Calculated properties

Compound & Symmetry & System & Theory & Remark & Result \\
\hline
a Si dangling bond (backed by two Si and one O) near the interface of Hf0.5Zr0.5O2/SiO2 on Si(001) & - & 0.6 Å into the Si from interface 1, the upper (001) face of Si against SiO2 & DFT (r2SCAN) & one site in one model; the same calculation in HSE06 failed its lab check & transition level above valence band of Si (+1/0) 0.12 eV \\
O-site Cl dopant in amorphous InGaZnO (In/Ga/Zn = 3/2/1) & - & O site with Ga–O = 1.97 Å and In–O = 2.12, 2.19, 2.22 Å before defect formation, E$_F$ = E$_{CBM}$, chemical potentials from ½Cl$_2$ and ½O$_2$ & HISS & a learned potential made the glass; not checked against measurements; one site in one model & formation energy (charge +1) 2.48 eV; formation energy (charge -1) 4.18 eV \\
isolated neutral Br–Kr atom pair & - & lowest state identified, atoms colliding head-on, vs. initial relative kinetic energy & scalar-relativistic PBE0 & not checked against measurements & distance of closest approach (at 1000 eV) 0.620 Å; distance of closest approach (at 3000 eV) 0.4348 Å \\
cubic BAs & F$\bar{4}$3m, no. 216 & Na$_{i}$ migration, path: the lowest for long-range travel, charge +1 & DFT (r2SCAN) & not checked against measurements & migration barrier at a hydrostatic volume change of -1.5% 2.022 eV; migration barrier at a hydrostatic volume change of +1.5% 1.932 eV; migration barrier at -2% biaxial strain in the (001) plane in the most favourable orientation 2.061 eV; migration barrier at +2% biaxial strain in the (001) plane in the most favourable orientation 1.875 eV; migration barrier at -1% strain under uniaxial stress along [110] in the most favourable orientation 1.935 eV; migration barrier at +1% strain under uniaxial stress along [110] in the most favourable orientation 1.893 eV \\
low-density non-crystalline SiO$_2$ & - & one Xe atom, lowest-energy site in one cell, centered 3.59 Å from the nearest atom of the pristine glass, shortest contact Xe–O 3.61 Å & r2SCAN+rVV10 & not checked against measurements; the glass is a bond-switching model & solution energy (from the free gas, negative if bound) -0.40 eV; zero-point correction to the solution energy 0.01 eV \\
interstitial hydrogen at the Σ = 5 (310)[001] symmetrical tilt grain boundary in fluorite-type CoSi$_2$ & - & 0.89 nm² per solute atom & RPBE & not checked against measurements & segregation energy from an interstitial site in bulk CoSi2 (negative if bound) (most stable site) -0.70 eV \\
monoclinic ZrO$_2$ & - & Si substitutional on Zr (Si$_{Zr}$), total magnetization (μB): 0 for q = 0, 1 for q = -1, metastable minimum for q = -1 & hybrid DFT (HSE06) & such values missed their lab check & relaxation energy (charge 0, from the geometry of charge -1) 0.88 eV; Huang Rhys factor (charge 0, from the geometry of charge -1) 19; effective phonon energy (charge 0, along the 0/-1 configuration coordinate) 38 meV; effective phonon energy (charge -1, along the 0/-1 configuration coordinate) 36 meV \\
CH$_2$CH on the (111) surface of copper & - & - & rev-vdW-DF2 & - & shortest bond from adsorbate C to surface Cu 1.98 Å; longest C-H bond length within the adsorbate 1.12 Å; C-C bond length within the adsorbate 1.38 Å \\
perovskite (CaTiO$_3$)_8 containing 1 Ti-site Ta and 1 O-site N & - & energetically preferred among sampled configurations, mechanically free, P1 structure & DFT (PBEsol) & not checked against measurements & lowest zone-center optical phonon (40-atom cell, no LO-TO splitting) 55 cm-1; highest zone-center optical phonon (40-atom cell, no LO-TO splitting) 905 cm-1 \\
Pd_2 cluster supported on a WSe$_2$ monolayer & - & unreacted on the surface & DFT (PBEsol) & the same calculation in r2SCAN+rVV10 missed its lab check & energy of the heaped or upright form less the flat-lying form 2.27 eV \\
non-crystalline InGaZnO$_4$ formed by cooling at 3 kelvin per picosecond & - & 12 O atoms (those within 4 Å of the defect) at interstitial H (charge -1; as H on metal; nearest metals Zn at 1.7 Å, Zn at 1.9 Å, In at 2.2 Å, Ga at 2.7 Å and Ga at 3.1 Å) & DFT (r2SCAN) & not checked against measurements; a learned potential made the glass; usually not the lowest form at this charge; includes a lasting rearrangement of the glass; without the cell's charged background, about 0.2 eV higher per unit of positive charge & mean initial-state O 1s binding-energy shift (relative to the same atoms without the defect) -0.02 eV \\
bare GaAs(001)-β2(2×4) & - & reaction In(CH3)3(g) → In(CH3)2* + CH3* (dissociative adsorption; In(CH3)2 goes to the As atom and CH3 to the Ga atom) at a threefold atom at the trench's edge and the dimer atom that it bears (bare Ga and bare As), 2.55 nm² simulation cell & rev-vdW-DF2//r2SCAN+rVV10 & not checked against measurements & adsorption energy before reaction (negative if bound) -0.58 eV; reaction energy (from the separated reactants to the product) -1.58 eV \\
decomposition of adsorbed CCHCHCHC to adsorbed CHCHCHC and adsorbed atomic carbon on the Ru(0001) surface & - & - & rev-vdW-DF2 & not checked against measurements & reaction energy (each species adsorbed separately) 0.32 eV \\
model Ru native oxide: disordered RuO$_2$ overlayer on Ru(0001), 3.8 OH per nm² & - & reaction Ru(tmm)(CO)3 → Ru(tmm)(CO)2* + CO (Ru(tmm)(CO)3 = tricarbonyl(trimethylenemethane)ruthenium) at a full inhibitor layer of acetic acid (bound by AcOH + OH* → C2H3O2* + H2O; 3.8 per nm²), less one molecule per cell,, 1.57 nm² periodic slab model & rev-vdW-DF2//r2SCAN+rVV10 & not checked against measurements; its electronic state is in doubt; one patch of a glass that a learned potential made; the reference layer relaxed to a lower form & reaction energy (from the separated reactants to the separated products) 1.05 eV \\
O$_2$ on the (111) surface of rhodium & - & - & detailed balance with unit sticking on RPBE//rev-vdW-DF2 & the same calculation in rev-vdW-DF2 missed its lab check on binding energies; some starts fell apart, so it may be short-lived & log10 of the desorption rate constant in s⁻¹ (200 °C) 7.3; log10 of the desorption rate constant in s⁻¹ (300 °C) 8.9; log10 of the desorption rate constant in s⁻¹ (400 °C) 10.0 \\
interstitial hydrogen in amorphous gallium zinc oxide (Ga:Zn = 2:1) & - & 168-atom cell, configuration 3 & r2SCAN + transition-state theory & a learned potential made the glass; the activation energy is too high, to judge by measurements & activation energy of the defect's diffusivity (charge +1, 100 to 400 °C) 1.25 eV; log10 of the diffusivity's Arrhenius prefactor in cm²/s (charge +1, 100 to 400 °C) -1.6 \\
amorphous In-Zn-O with In:Zn = 2:1 & - & metal with a share of the trapped electrons at an O vacancy holding one H (charge -1; with two electrons trapped on metals) & DFT (r2SCAN) & such values missed their lab check, which had only other elements; a learned potential made the glass; most sites may ionize in a larger cell; some sites aren't minima in HSE06; most sites include a lasting rearrangement of the glass; most sites are probably less stable than at charge +1 & size of the quadrupole coupling C_Q of ¹¹⁵In (mean over 4 sites where that is In) 257 MHz; size of the quadrupole coupling C_Q of ¹¹⁵In (lowest of 4 sites where that is In) 173 MHz; size of the quadrupole coupling C_Q of ¹¹⁵In (highest of 4 sites where that is In) 353 MHz; scatter (1σ) of the size of the quadrupole coupling C_Q of ¹¹⁵In (over 4 sites where that is In) 93 MHz \\
a-Ta$_2$O$_5$ (4.7 OH/nm²) & - & MoO2Cl2 adsorbed on a full inhibitor layer of bis(dimethylamino)dimethylsilane (bound by SiMe2(NMe2)2 + H* → SiC4H12N* + C2H7N; 3.1 per nm²), 1.27 nm² periodic slab model & transition-state theory on r2SCAN+rVV10 & not checked against measurements; one patch of a glass that a learned potential made; the slab has a lower form; with estimated vibrations & Arrhenius activation energy of molecular desorption (400 °C) 0.90 eV; log10 of the prefactor of molecular desorption in s⁻¹ (400 °C) 18.1; log10 of the rate constant of molecular desorption in s⁻¹ (250 °C) 9.4; log10 of the rate constant of molecular desorption in s⁻¹ (400 °C) 11.3; log10 of the rate constant of molecular desorption in s⁻¹ (550 °C) 12.5 \\
a-Al$_2$O$_3$ (7.2 OH/nm²) & - & reaction OH* + nPrCOOH → C4H7O2* + H2O (nPrCOOH = butanoic acid), 1.11 nm² periodic slab model & ωB97M-V//r2SCAN+rVV10 & not checked against measurements; one patch of a glass that a learned potential made; other bonds change too; the slab has a lower form & reaction energy (from the separated reactants to the separated products) -0.82 eV; desorption energy of the gaseous product 0.25 eV \\
loss of one H atom from adsorbed AlH$_2$Cl to the surface, forming AlHCl* and H*, on Al-terminated Al$_3$Ti(110) & - & - & harmonic transition-state theory on RPBE//rev-vdW-DF2 & - & log10 of the forward rate constant in s⁻¹ (200 °C) 9.7; log10 of the forward rate constant in s⁻¹ (300 °C) 10.4; log10 of the forward rate constant in s⁻¹ (400 °C) 10.9; log10 of the backward rate constant in s⁻¹ (300 °C, per site at unit coverages) 11.0; log10 of the reaction probability per collision from the gas (300 °C) 0.0 \\
W(110) (clean surface) & - & C atom (bonded to H and 2 N, and to 2 W of the surface) of intact adsorbed 1,2,4-triazole, at a coverage of 0.88/nm² & RPBE ΔSCF on r2SCAN+rVV10 geometries & not checked against measurements & core-level C 1s binding-energy shift (relative to C bonded to H and 2 N in gaseous triazole, 1.32 and 1.34 Å from its heavy neighbours, after adding the adsorbate-free surface's work function) -1.93 eV \\
amorphous In-Ga-O with In:Ga = 1:1 & - & O atom (bonded to 2 In and 1 Ga; to 3 In and 1 Ga without the defect; 3.11 Å from the defect) at an O vacancy (charge +2; the missing O was bonded to 1 In and 3 Ga; nearest metals In at 2.0 Å, Ga at 2.3 Å, Ga at 2.5 Å, Ga at 2.6 Å and Ga at 2.9 Å) & HSE06 on r2SCAN geometries & such values missed their lab check; a learned potential made the glass & quadrupole coupling C_Q of ¹⁷O 4.68 MHz \\
ReGe2 & C2/m & r2SCAN structure, axes b < c < a & DFT (r2SCAN) & - & mean Fermi velocity 2.62 ×10⁵ m/s \\
cluster of 4 Cu atoms on the clean W termination of WC(0001) & - & unreacted on the surface & r2SCAN+rVV10 & this method missed its lab check & energy of the heaped or upright form less the flat-lying form 1.02 eV \\